K2AgCu2Cl6 in No. 12 was studied in r²SCAN+U+rVV10, where its mean K Bader volume equals 22.2 Å³, its mean Ag Bader volume equals 17.9 Å³, its mean Cu Bader volume equals 15.1 Å³ and its mean Cl Bader volume equals 30.1 Å³.
Within r²SCAN, AcPuN2Br in No. 11 is found to have a mean Ac Bader volume of 25.3 Å³, a mean Pu Bader volume of 21.6 Å³, a mean N Bader volume of 16.6 Å³ and a mean Br Bader volume of 41.9 Å³.
BaAg2SiSe3S in No. 1 was studied in r²SCAN+rVV10, where its mean Ag Bader volume equals 21.8 Å³, its mean Ba Bader volume equals 26.7 Å³, its mean Si Bader volume equals 7.5 Å³, its mean Se Bader volume equals 31.3 Å³ and its mean S Bader volume equals 28.2 Å³.
Within r²SCAN+U, LaCo3O6 in No. 12 is found to have a mean La Bader volume of 20.3 Å³, a mean Co Bader volume of 7.2 Å³ and a mean O Bader volume of 12.4 Å³.
Ca3MgO in Pm-3m was studied in r²SCAN, where its mean Ca Bader volume equals 16.6 Å³, its mean Mg Bader volume equals 54.2 Å³ and its mean O Bader volume equals 18.0 Å³.
In5Bi6 in No. 71 was studied in r²SCAN+rVV10, where its mean In Bader volume equals 26.1 Å³ and its mean Bi Bader volume equals 33.1 Å³.
C10H9N3O4 in No. 2 was studied in r²SCAN+rVV10, where its mean C Bader volume equals 9.9 Å³, its mean H Bader volume equals 4.7 Å³, its mean O Bader volume equals 15.6 Å³ and its mean N Bader volume equals 10.9 Å³.
Within r²SCAN, Ti3Rh2Cu in No. 123 is found to have a mean Ti Bader volume of 10.1 Å³, a mean Rh Bader volume of 20.2 Å³ and a mean Cu Bader volume of 17.0 Å³.